{"formula": "GaLiCs2H4F2", "sg": "No. 12", "case": "+1% uniaxial strain along [001]", "xc": "DFT (PBEsol)", "remark": "doubtful", "directional harmonic mean hole mass ⟨1/m_h*⟩⁻¹ [m₀]": 0.928}
{"formula": "Al2InN3", "sg": "No. 36", "case": "-1.5% uniaxial strain along [001]", "xc": "r²SCAN+rVV10", "directional harmonic mean hole mass ⟨1/m_h*⟩⁻¹ [m₀]": 0.778}
{"formula": "ZnCdTe2", "sg": "No. 115", "case": "+0.8% uniaxial strain along [001]", "xc": "DFT (PBE)", "directional harmonic mean hole mass ⟨1/m_h*⟩⁻¹ [m₀]": 0.149, "elastic strain energy [meV/atom]": 0.154, "uniaxial stress (tension positive) [GPa]": 0.249}
{"formula": "TiBa2OF6", "sg": "No. 9", "xc": "optB86b-vdW", "remark": "doubtful", "directional harmonic mean hole mass ⟨1/m_h*⟩⁻¹ [m₀]": 1.536}
{"formula": "Al3InO6", "sg": "No. 8", "case": "on the lattice of InGa3O6", "xc": "DFT-LDA", "remark": "doubtful", "directional harmonic mean hole mass ⟨1/m_h*⟩⁻¹ [m₀]": 1.293}
{"formula": "Ti2SrBaO6", "sg": "No. 107", "xc": "DFT-LDA", "remark": "doubtful", "directional harmonic mean hole mass ⟨1/m_h*⟩⁻¹ [m₀]": 1.088}
{"formula": "GeSi2N4", "sg": "No. 9", "case": "+1% uniaxial strain along [010], other dimensions held", "xc": "DFT (PBE)", "remark": "doubtful", "directional harmonic mean hole mass ⟨1/m_h*⟩⁻¹ [m₀]": 1.354}
{"formula": "Zn2CdMgO4", "sg": "No. 8", "xc": "DFT-LDA", "directional harmonic mean hole mass ⟨1/m_h*⟩⁻¹ [m₀]": 0.445}
{"formula": "Li4AsH", "sg": "No. 88", "xc": "DFT (PBE)", "directional harmonic mean hole mass ⟨1/m_h*⟩⁻¹ [m₀]": 0.950}
{"formula": "Al2AsPO8", "sg": "P222", "case": "-0.8% biaxial strain in the (100) plane", "xc": "optB88-vdW", "remark": "doubtful", "directional harmonic mean hole mass ⟨1/m_h*⟩⁻¹ [m₀]": 4.445}
{"formula": "CuAuRe2O8", "sg": "I-4", "xc": "DFT-LDA", "remark": "doubtful", "directional harmonic mean hole mass ⟨1/m_h*⟩⁻¹ [m₀]": 2.614}
{"formula": "SnGeSeTe", "sg": "Pmn21", "case": "+3% biaxial strain in the (010) plane", "xc": "GLLB-SC", "directional harmonic mean hole mass ⟨1/m_h*⟩⁻¹ [m₀]": 0.319}
{"formula": "MgCd2Te3", "sg": "P3m1", "case": "-2.4% uniaxial strain along [11-20]", "xc": "DFT (PBEsol)", "directional harmonic mean hole mass ⟨1/m_h*⟩⁻¹ [m₀]": 0.238, "elastic strain energy [meV/atom]": 2.508, "uniaxial stress (tension positive) [GPa]": -0.945}
{"formula": "SnPbCsF5", "sg": "No. 69", "xc": "DFT (PBE)", "remark": "doubtful", "directional harmonic mean hole mass ⟨1/m_h*⟩⁻¹ [m₀]": 1.690}
{"formula": "NbTa3N4O4", "sg": "No. 8", "xc": "DFT-LDA", "remark": "doubtful", "directional harmonic mean hole mass ⟨1/m_h*⟩⁻¹ [m₀]": 1.175}
{"formula": "SiO2", "sg": "No. 139", "case": "at 6 GPa", "xc": "DFT (PBEsol)", "remark": "doubtful", "directional harmonic mean hole mass ⟨1/m_h*⟩⁻¹ [m₀]": 1.857}
{"formula": "BaSrZr2O6", "sg": "P4/mmm", "case": "-1.6% biaxial strain in the (110) plane", "xc": "DFT (PBE)", "directional harmonic mean hole mass ⟨1/m_h*⟩⁻¹ [m₀]": 1.259, "⟨σ_∥⟩ (tension positive) [GPa]": -5.096}
{"formula": "TaLi2OF5", "sg": "No. 144", "xc": "DFT-LDA", "directional harmonic mean hole mass ⟨1/m_h*⟩⁻¹ [m₀]": 3.210}
{"formula": "Pb3Hf2TiO9", "sg": "Pm", "xc": "PW91", "remark": "doubtful", "directional harmonic mean hole mass ⟨1/m_h*⟩⁻¹ [m₀]": 0.563}
{"formula": "Ta2ScYO8", "sg": "No. 3", "xc": "DFT (PBEsol)", "remark": "doubtful", "directional harmonic mean hole mass ⟨1/m_h*⟩⁻¹ [m₀]": 2.694}
{"formula": "GeSiO4", "sg": "No. 14", "case": "+2.25% uniaxial strain along [001], other dimensions held", "xc": "DFT (r2SCAN)", "directional harmonic mean hole mass ⟨1/m_h*⟩⁻¹ [m₀]": 1.318, "elastic strain energy [meV/atom]": 5.843, "uniaxial stress (tension positive) [GPa]": 10.37}
{"formula": "InSc4N5", "sg": "No. 166", "case": "-0.75% uniaxial strain along [11-20]", "xc": "DFT (r2SCAN)", "directional harmonic mean hole mass ⟨1/m_h*⟩⁻¹ [m₀]": 0.414, "elastic strain energy [meV/atom]": 0.937, "uniaxial stress (tension positive) [GPa]": -3.011}
{"formula": "LiAuO", "sg": "Fddd", "xc": "PBE+D3(BJ)", "directional harmonic mean hole mass ⟨1/m_h*⟩⁻¹ [m₀]": 0.215}
{"formula": "SbVBr8", "sg": "No. 3", "case": "-1.5% biaxial strain in the (010) plane", "xc": "PBE+D3(BJ)", "remark": "doubtful: the gap is so narrow that the bands may be inverted", "directional harmonic mean hole mass ⟨1/m_h*⟩⁻¹ [m₀]": 0.631}